[NbO(C3H2O4)(OH)(H2O)2](aq), distorted octahedral, singlet, ligand bound by 2 carboxyl O; ligand, in any protonation state: malonate; ωB97M-V/SMD//B3LYP-D4 with no outer waters; min. WBI, Nb–O(ligand carboxyl) 0.50; largest niobium–carboxyl oxygen Wiberg bond order 0.62; niobium–oxo Wiberg bond order (WBO) 1.90; bond order between niobium and coordinated OH⁻ from Wiberg analysis 0.91; min. Nb–O(aqua) Wiberg bond order (WBO) 0.20; maximum Nb–OH₂ Wiberg bond index 0.35